First-principles data

Zn<sub>2</sub>CaSrSi<sub>2</sub> (space group No. 164), spin polarisation off; r2SCAN; rigidity modulus 46.4 GPa; Young's modulus 110 GPa
MnNaCs<sub>2</sub>Cl<sub>6</sub> (space group No. 136); PBE; V/N 29.4 Å3/atom
Mn<sub>3</sub>O<sub>4</sub> (space group No. 63); r2SCAN; magnetic moment per atom 0.00 Bohr magnetons per atom; vs expt.: Mn3O4 (body-centred tetragonal, I41/amd): saturation moment per atom 0.264 μB
MoCu<sub>3</sub>Cl<sub>6</sub> (space group No. 157); r2SCAN+rVV10; magnetic moment per atom 0.30 Bohr magnetons per atom
CrBi<sub>3</sub>Ba<sub>3</sub>O<sub>3</sub> (space group No. 194); r2SCAN; maximum local moment m<sub>max</sub> 2.22 Bohr magnetons; saturation magnetisation μ_0M_s 0.00 T; spin polarization ratio at the Fermi energy (absolute value) 0.0 %; energy advantage of parallel spin alignment over the best alternative arrangement -346 meV per magnetic atom
Zn2ScF7 (space group I4/mmm); r2SCAN; calculated density 2.04 g/cm3; energy relative to competing phases 145 meV atom⁻¹; E<sub>coh</sub> 4.42 eV per atom
lithium magnesium molybdenum fluoride LiMgMoF6 (space group Cm, #8); r2SCAN+U; V/N 11.4 Å3/atom
TlTi<sub>2</sub>Mg (space group No. 123); r2SCAN; calculated density 7.01 g/cm3; E<sub>coh</sub> 3.33 eV per atom; D(E<sub>F</sub>) 0.30 per eV per atom
TlGeCl<sub>3</sub> (space group No. 173); r2SCAN; magnetic moment per atom 0.00 Bohr magnetons per atom
Fe<sub>2</sub>CsP<sub>2</sub> (space group No. 139), spin polarisation off; r2SCAN; E<sub>form</sub> -0.39 eV per atom
Y2CBr (space group I41/amd); r2SCAN; calculated density 5.45 g/cm3; energy relative to competing phases 316 meV atom⁻¹; E<sub>coh</sub> 5.14 eV per atom; D(E<sub>F</sub>) 0.35 per eV per atom
CsSrI3 (space group P4/mmm); rev-vdW-DF2; E<sub>form</sub> -1.64 eV per atom